Ti5Co4Ir in P4/mmm
functional: r²SCAN
average Ti Bader charge: 1.36 e
average Co Bader charge: -1.28 e
average Ir Bader charge: -1.69 e